Within r²SCAN, LiZn2ScS4 (space group R-3m) is found to have a bulk modulus of 63 GPa. Mn2IrGe (space group P4/mmm) was studied in r²SCAN, where its bulk modulus equals 160 GPa. Within r²SCAN+U, SrLa3Ni2O8 (space group Amm2) is found to have a bulk modulus of 154 GPa. Mn2Co4GeAs (space group P4/mmm) was studied in r²SCAN, where its bulk modulus equals 209 GPa.